formula, case, functional, remark, result
α-cristobalite SiO2(101) with 4.9 Q³ silanols/nm², "C atom (in C5H14InO; bonded to H, O and 2 C) of reacted InMe2(OiPr) (turned into C5H14InO (with H from the slab, on O)), surface coverage 0.61 nm⁻²", PBEsol ΔSCF on r2SCAN+rVV10 geometries, not checked against measurements; other products may be lower, "core-level C 1s binding-energy shift (relative to C bonded to H, O and 2 C in gaseous InMe2(OiPr)) 1.29 eV"
clean Ru(0001), "C atom (bonded to 3 H and Al, and to Ru of the surface; C-Al 2.11 Å, C-surface Ru 2.34 Å) of intact adsorbed AlMe3, surface coverage 0.99 nm⁻²", r2SCAN ΔSCF on r2SCAN+rVV10 geometries, "not checked against measurements; at best metastable, as a reacted form is lower", "core-level C 1s binding-energy shift (relative to C bonded to 3 H and Al in gaseous AlMe3, after adding the adsorbate-free surface's work function) -0.42 eV; initial-state part of the C 1s shift (relative to C bonded to 3 H and Al in gaseous AlMe3, after adding the adsorbate-free surface's work function) 2.50 eV; final-state (screening) part of the C 1s shift (relative to C bonded to 3 H and Al in gaseous AlMe3, after adding the adsorbate-free surface's work function) -2.92 eV"